First-principles data

CuRh3Ca2Sb4 in P-4m2 by r2SCAN → permittivity at 633 nm (ε1) -4.3, permittivity at 633 nm (ε2) 8.4
BaNi2Sn2 in C2/m by r2SCAN → permittivity at 633 nm (ε1) -3.6, permittivity at 633 nm (ε2) 10
InPd5Si in P4/mmm by r2SCAN → volume 15.7 Å³ per atom
Na4CrV3O8 in C2/m by HSE06 → sizes of the largest moments within atomic spheres (Cr) 2.47 μB, sizes of the largest moments within atomic spheres (V) 1.53 μB